Calculated properties

At the r2SCAN+rVV10 level, the reaction O-MoCl4* + iPrOH → O-MoCl3(OiPr)* + HCl (co-reactant's ligand exchange; following O-H* + MoCl5 → O-MoCl4* + HCl; the grafted Mo is bonded to one O of the surface) on α-cristobalite SiO2(101) with 4.9 single silanols per nm² (1.63 nm² cell) shows a d_Mo-O (new bond, final state) of 1.90 Å and a d_H-O (new bond, final state) of 0.97 Å.